crystal; system; theory; remark; zero-field out-of-plane polarisation of the structure at the film centre, referenced to the layered hexagonal structure [μC/cm2]; D at the film center [μC/cm2]
wurtzite Zn0.67Mg0.33O(0001) film sandwiched between Si-terminated NiSi2(111) electrodes under short-circuit conditions; 8-cation-plane film, zigzag-chain ordered alloy, fluorite NiSi2 electrodes strained in-plane to match the film, sharp interfaces, single domain; r2SCAN+rVV10; "not checked against measurements; carriers spilled into the film in r2SCAN+rVV10, so barriers and fields reflect a pinned band edge, not the interface"; 82.4; 82.4